DFT results

| formula | symmetry | functional | result |
|---|---|---|---|
| La3Zn2Ge4 | C2/m, No. 12 | r2SCAN | DOS at the Fermi level 0.37 per eV per atom |
| V3Rh3Pt2 | Immm, No. 71 | r2SCAN | 3d-projected electron count per V site in the occupied bands 3.8; V 3d-band center vs. E_F (occupied states) -2.08 eV; 4d-projected electron count per Rh site in the occupied bands 8.2; Rh 4d-band center vs. E_F (occupied states) -3.11 eV; 5d-projected electron count per Pt site in the occupied bands 8.9; Pt 5d-band center vs. E_F (occupied states) -4.13 eV |
| YRuGa | Pnma | r2SCAN | enthalpy of formation -0.6 eV/atom |
| C12H18N2O2 | P21/c | r2SCAN+rVV10 | m_h* along b 5.4 m0; hole effective mass at 3° from the c axis 6.5 m0; m_h at 3° to the (100) plane normal 17 m0 |
| Li4PmTm3Te8 | R-3m, No. 166 | r2SCAN+rVV10 | electron band mass 0.43 m0 |
| Ca7La4Ge6 | C2/m, No. 12 | r2SCAN | enthalpy of formation -0.7 eV/atom |
| Y8CuSe4S3 | R-3m, No. 166 | r2SCAN | spectral reflectance R(λ) at 450 nm 23 %; spectral reflectance R(λ) at 550 nm 39 %; spectral reflectance R(λ) at 633 nm 51 %; spectral reflectance R(λ) at 650 nm 52 % |
| HgAl2Te3S | P1 | r2SCAN+rVV10 shifted to the HSE06 gap | static refractive index n(0) 2.74; ion-clamped dielectric constant 7.51; index of refraction n for 589 nm light 3.19; optical birefringence (λ → ∞) 0.168; optical birefringence at 589 nm 0.459; photon energy at which the direct absorption coefficient reaches 1 μm⁻¹ 2.11 eV |
| C7H11N3O4 | P21, No. 4 | r2SCAN+rVV10 shifted to the HSE06 gap | static refractive index n(0) 1.62; ion-clamped dielectric constant 2.63; index of refraction n for 589 nm light 1.64; optical birefringence (λ → ∞) 0.170; optical birefringence at 589 nm 0.185; Abbe no. 46 |
| Rb5AsS4Cl2 | Amm2 | r2SCAN+rVV10 | absolute value of the nuclear quadrupole coupling constant of chlorine 3.56 MHz; highest zero-field quadrupole resonance frequency of the Cl nuclei 1.81 MHz |
| Cs2Hg3I8·H2O | Cm, No. 8 | HSE06 | theoretical E_g 2.6 eV |
| K4PaNp3S8 | R-3m, No. 166 | r2SCAN+rVV10 | distance between the nearest protactinium and sulfur atoms 2.78 Å; distance between the nearest neptunium and sulfur atoms 2.82 Å; distance between the nearest potassium and sulfur atoms 3.16 Å |
| Cs2PCl6 | Fm-3m, No. 225 | r2SCAN+rVV10 | magnetic moment 0.0 Bohr magnetons per atom |
| Sc4Mg3Ag2 | C2/m, No. 12 | r2SCAN | PDOS(E_F) of scandium 3d orbitals per eV per atom of Sc 1.09; PDOS(E_F) of silver 4d orbitals per eV per atom of Ag 0.044 |
| CaNi4P3 | P4/mmm, No. 123 | r2SCAN | bare Drude plasma energy 4.66 eV; smallest principal Drude plasma energy ħω_p 4.03 eV; energy of the lowest plasmon mode 19.44 eV; solar-weighted absorptance of an optically thick sample 45 %; visible light transmission (VLT) through a 10 nm film 38 %; hyperbolic window width 0.00 eV |
| Zr6Os7Al16 | Fm-3m, No. 225 | r2SCAN | bare Drude plasma energy 2.09 eV; energy of the lowest plasmon mode 19.25 eV; quasi-static Q_LSPR (−ε_1/ε_2) at 633 nm 0.06; solar-weighted absorptance of an optically thick sample 41 %; visible light transmission (VLT) through a 10 nm film 25 %; average interband ε₂ between 800 and 2500 nm 51 |